First-principles data

Crystal  Case  Theory  Remark  Energy of the heaped or upright form less the flat-lying form [eV]
clean AlN(10-10) surface with an adsorbed Pt_2 cluster  unreacted adsorbed state  HSE06+D3(BJ)//r2SCAN+rVV10  the same calculation in r2SCAN+rVV10 missed its lab check  2.02
5-atom Ir cluster on a free-standing MoS2 monolayer with 1/16 of the top-layer S atoms removed  unreacted adsorbed state  GGA-PBEsol  the same calculation in r2SCAN+rVV10 missed its lab check; rests on an intact structure that is metastable against reacting with the surface  -1.20
Cu(100)-supported Al5 cluster  unreacted adsorbed state  RPBE  the same calculation in r2SCAN+rVV10 missed its lab check; a larger cell may hold a lower, longer shape  0.07
6-atom cobalt cluster supported on bare β-Si3N4(0001)  unreacted adsorbed state  r2SCAN+rVV10  this method missed its lab check; an atom lies within the surface; the surface is metastable, as it has a lower form  1.01
a 3-atom Al cluster on α-cristobalite SiO2(101) with 4.9 single silanols per nm²  unreacted with the surface  GGA-PBEsol  the same calculation in r2SCAN+rVV10 missed its lab check; may include a change of the surface itself; rests on an intact structure that is metastable against reacting with the surface  -0.25
a 5-atom Ta cluster on graphene  unreacted with the surface  r2SCAN+rVV10  this method missed its lab check  -2.35
a 4-atom Mn cluster on monolayer WSe2  unreacted with the surface  HSE06+D3(BJ)//r2SCAN+rVV10  the same calculation in r2SCAN+rVV10 missed its lab check  -0.13
clean MgO(100) surface with an adsorbed Ni_4 cluster  unreacted adsorbed state  rev-vdW-DF2  the same calculation in r2SCAN+rVV10 missed its lab check  -0.55
Mo(110)-supported Cu5 cluster  unreacted adsorbed state  RPBE  the same calculation in r2SCAN+rVV10 missed its lab check  0.86
2-atom Ir cluster on TiN(111) terminated by a complete O layer at the positions of the next N layer  unreacted adsorbed state  GGA-PBEsol  the same calculation in r2SCAN+rVV10 missed its lab check; rests on an intact structure that is metastable against reacting with the surface; an idealized termination  0.58
4-atom rhodium nucleus on the surface of monolayer MoSe2  unreacted adsorbed state  HSE06+D3(BJ)//r2SCAN+rVV10  the same calculation in r2SCAN+rVV10 missed its lab check; the flat form isn't level  -0.66
Ru(0001)-supported Fe4 cluster  unreacted adsorbed state  RPBE  the same calculation in r2SCAN+rVV10 missed its lab check; a larger cell may hold a lower, longer shape; its magnetic state differs between methods  1.08
a 3-atom Co cluster on bare GaN(10-10)  unreacted with the surface  r2SCAN+rVV10  this method missed its lab check; a much lower form may have been missed  1.75
Ir(111)-supported W5 cluster  unreacted adsorbed state  RPBE  the same calculation in r2SCAN+rVV10 missed its lab check  0.88
clean TiC(100) surface with an adsorbed Ir_5 cluster  unreacted adsorbed state  r2SCAN+rVV10  this method missed its lab check; a larger cell may hold a lower, longer shape; rests on an intact structure that is metastable against reacting with the surface  0.33
a 3-atom Rh cluster on bare α-Al2O3(0001)  unreacted with the surface  r2SCAN+rVV10  this method missed its lab check; the flat form isn't level  0.34